Calculations on CO$_2$* dissociation to CO* + O* over O-precovered (12.1 nm⁻²), Si-terminated tetragonal MoSi$_2$(112) (supercell area of 1.24 nm²) with r2SCAN+rVV10//rev-vdW-DF2 (remark: the same calculation in rev-vdW-DF2 missed its lab check on clean surfaces' barriers; the layer has a lower arrangement that the search missed; the barrier may be too high, as the path starts above the reactants' lowest state; the surface itself rearranges; the layer rearranges into a higher form than its reference, and a lower one may exist; may include a further rebuilding of the surface; it binds differently on the clean surface) yield a ΔE$_{TS}$ relative to the clean surface (gas-phase reference for both) of 0.82 eV.
With transition-state theory on rev-vdW-DF2//r2SCAN+rVV10, we obtain for the reaction SiH2Cl2(g) → SiHCl2* + H* (dissociative adsorption) at the two atoms of one dimer (bare Ge and bare Ge) on clean Ge(001)-(2×1) under +1.5% biaxial strain (2.64 nm² supercell) (remark: r2SCAN+rVV10 missed its lab check on barriers) a log10 of the reaction rate per free site in s⁻¹ from the gas at 1 Torr and 300 °C of -0.7, a log10 of the reaction rate per free site in s⁻¹ from the gas at 1 Torr and 400 °C of -0.4, a log10 of the reaction rate per free site in s⁻¹ from the gas at 1 Torr and 500 °C of -0.2, a log10 of the rate constant in s⁻¹ from the adsorbed state at 300 °C of 7.7, a log10 of the rate constant in s⁻¹ from the adsorbed state at 400 °C of 8.3 and a log10 of the rate constant in s⁻¹ from the adsorbed state at 500 °C of 8.8.
With RPBE at r2SCAN's lattice, we obtain for the O–Ti complex (O$_{\mathrm{i}}$–Ti$_{\mathrm{Zr}}$) in baddeleyite (zirconium dioxide) (charge 0, C1 symmetry, local vibrational mode: the only one, mainly a stretch of O-O) (remark: its lab check passed, but had no case like this; the structure may be metastable in r2SCAN) a harmonic frequency ω of 863 cm^-1.
With rev-vdW-DF2//r2SCAN+rVV10, we obtain for O-covered TiN(100) at a coverage of 5.6 O atoms/nm², starting from the clean surface (0.71 nm² supercell) (remark: a rebuilt layer, which a real surface needn't reach) a work function of 4.93 eV and a shift in work function (ΔΦ) caused by the surface modification of 1.74 eV.
With HSE06, we obtain for monoclinic (P21/c) HfO2 with Zr on 50% of the cation sites, with the dopants filling adjacent cation planes in turn, normal to the polar phase's c axis (stress-free, Hf16Zr16O64 cell) a shortest lattice parameter of the pseudocubic cell of 5.138 angstrom, a second-longest pseudocubic lattice parameter of 5.186 angstrom and a longest pseudocubic axis of 5.312 angstrom.
With rev-vdW-DF2//r2SCAN+rVV10, we obtain for the reaction H* + Cl* → HCl(g) (recombinative desorption) at neighbouring atoms of two dimers in one row (Si-H and Ge-Cl) on (001)-(2×1) surface of Si, clean away from the reaction site (2.36 nm² supercell) (remark: not checked against measurements; a state with two lone dangling bonds may have a lower, spin-polarized form) a ΔE$_{rxn}$ (separated products) of 1.68 eV.
With LAK on r2SCAN geometries, we obtain for an In atom (neighbours O at 2.05, 2.10, 2.13, 2.15 and 2.25 Å; nearest metal Ga at 3.04 Å; 4.07 Å from the defect) at an O vacancy (charge +1; the missing O was bonded to 1 In, 1 Ga and 1 Zn; nearest metals In at 1.9 Å, Zn at 2.1 Å, Ga at 2.3 Å, In at 3.0 Å and In at 3.4 Å) in a-InGaZnO$_4$ (remark: not checked against measurements; a learned potential made the glass; it may ionize in a larger cell; the isotropic part lacks core polarization; this form is never the stable one in HSE06) an a$_{iso}$(¹¹⁵In) of 74.3 MHz, a ¹¹⁵In hyperfine interaction along the principal axis of weakest coupling of 73.1 MHz, an A$_{mid}$(¹¹⁵In) (hyperfine principal value of intermediate magnitude) of 73.3 MHz and a principal hyperfine parameter A$_{ii}$ of ¹¹⁵In (largest in magnitude) of 76.6 MHz.
Calculations on Si(100)-(2×1) with one OH and one H on each dimer (OH all on the same side of the row) and adsorbed BCl$_3$ (0.85 intact molecules per nm²) with r2SCAN+rVV10 (remark: not checked against measurements; at best metastable, as a reacted form is lower in r2SCAN+rVV10) yield an E$_{ads}$ (negative for stable adsorption) of -1.06 eV.
Calculations on H$_2$* → 2 H* on Cl-precovered Rh(111) (4.0 Cl/nm²) (supercell area of 1.01 nm²) with r2SCAN+rVV10//rev-vdW-DF2 (remark: the same calculation in rev-vdW-DF2 missed its lab check on clean surfaces' barriers; the slab's lower magnetic state isn't used) yield a reaction barrier measured from the adsorbed reactant of 0.04 eV, an E$_a$ of the reverse step, with the products adsorbed apart as the reference of 0.41 eV, a transition-state energy referenced to the vapour-phase reactant of -0.47 eV and a ΔE$_{TS}$ relative to the clean surface (gas-phase reference for both) of 0.17 eV.
With ωB97X-D3(BJ), we obtain for gaseous TiCl4(PH3)⁺ (doublet, in loosely held pieces, cation of: tetrachloro(phosphine)titanium) (remark: DFT may falsely share the charge between the ion's pieces) a shortest Ti–Cl distance of 2.118 angstrom and a Ti–P distance of 3.787 angstrom.
With HSE06-D3(BJ)//r2SCAN+rVV10, we obtain for the etch step (*NH)(*O)SiF2 + HF(g) → (*O)SiF3···*NH2 (HF adding across the Si-N back bond; once the site has reacted with 1 HF) on amorphous Si$_2$N$_2$O surface bearing 1.7 NH$_2$ groups, 3.4 OH groups and 3.4 NH groups per square nanometer (Si site with initial bond lengths Si–F 1.58 and 1.60 Å, Si–O 1.62 Å, Si–N 1.68 Å, 1.18 nm² cell) (remark: not checked against measurements; its edge-sharing tetrahedra may be unusually reactive; one patch of a glass that a learned potential made; one site of one small amorphous model; the surface is metastable, as it has a lower form) an E(product) − E(separated reactants) of -0.36 eV.
With B3LYP-D4/C-PCM with no outer waters, we obtain for [CoF$_5$(OH)]3− in water (six-coordinate octahedral, quintet spin state) (remark: a species may have a lower form) an O–H bond length for the most positively charged H of 0.969 angstrom, a vibrational ZPE of 51.9 kJ/mol and a number of atoms coordinated to Co of 6.
With PBEsol, we obtain for Co on Ga's site in zinc-blende GaAs in F-43m (charge -1, 3 unpaired electrons) (remark: its small supercell probably lowers the symmetry) a d$_{NN}$(Co–As) of 2.32 angstrom, a spring constant for stretching between cobalt and the closest arsenic atom of 6.5 eV/Å², an interatomic distance r between Co and its 2nd–4th closest As atoms of 2.32 angstrom and a k$_{stretch}$(Co–As) for the 2nd–4th closest As atoms to Co of 6.1 eV/Å².
With a collision-limit estimate on ωB97M-V//PBE0-D3(BJ), we obtain for the gas-phase reaction SiH3(NiPr2) → SiH2(NiPr2) + H (remark: not checked against measurements) an upper-limit estimate of log10(k$_∞$ / s⁻¹) at T = 200 °C of -24.7, an upper-limit estimate of log10(k$_∞$ / s⁻¹) at T = 300 °C of -17.4 and an upper-limit estimate of log10(k$_∞$ / s⁻¹) at T = 400 °C of -12.3.
Calculations on a single Cu adatom on the Co(0001) surface whose outermost layer is one-quarter Sn with r2SCAN+rVV10 (remark: this method missed its lab check on metal adatoms; the added element's arrangement is assumed) yield an adsorption energy referenced to the isolated gas-phase atom (negative if bound) of -3.218 eV.
With RPBE//rev-vdW-DF2, we obtain for the dissociation of adsorbed Co(CO)$_3$(NO) into adsorbed Co(CO)$_3$ and NO on the Si-terminated CoSi$_2$(111) surface precovered with 16.1 silicon atoms per nm² (supercell area of 1.12 nm²) (remark: the clean surface's value is doubtful; it binds differently on the clean surface) a ΔE$_{TS}$ relative to the clean surface (gas-phase reference for both) of 0.46 eV.